Calculated properties

* bare, unpassivated (110) InP, surface In atom (bonded to 3 P, and to Cl of the adsorbate; 0.3 Å below the adsorbate-free surface's top heavy atom) beside reacted SiHCl3 (split into Cl2HSi (on P) and Cl (on In)), adsorbed at a surface density of 0.68 × 10¹⁴ per cm²: r2SCAN on r2SCAN+rVV10 geometries (remark: other products may be lower) Bader charge on In in the ground state 1.09 e, Bader charge on core-ionised In, counting the hole's positive charge 1.28 e
* TiN (Fm-3m, cubic), migration of the In interstitial: r²SCAN Bader charge of In in the lowest-energy configuration 1.71 e, μ(In) in the lowest-energy state 0 μ_B, ΔV_rel (ground state) 27.9 Å3, nearest indium-nitrogen separation in the lowest-energy state 2.19 Å
* (110) surface of tungsten with a 2×1 superstructure of oxygen in threefold hollows at half-monolayer coverage, In atom (in C2H6In; bonded to 2 C, and to 3 W of the surface) of the adsorbed product of the step InMe3 → InMe2* + Me*, adsorbed at a surface density of 0.88 × 10¹⁴ per cm²: r2SCAN on r2SCAN+rVV10 geometries (remark: the product may have lower forms) Bader charge on In in the ground state 0.90 e, Bader charge on core-ionised In, counting the hole's positive charge 0.99 e, adsorbate's uptake of Bader electrons in response to core ionisation (overstates the charge transfer) 0.85
* interstitially incorporated In in amorphous Y2O3, total cell charge +1, mean over cells of the lowest-energy site: r²SCAN (remark: a learned potential made the glass) Bader charge on the In atom 0.66 e, total spin moment of the cell 0.0 μ_B